With DFT (PBEsol), we obtain for AlVO4 (F-43m) an elastic stiffness constant C44 of 31.66 GPa and a Hill-averaged Poisson ratio of 0.394.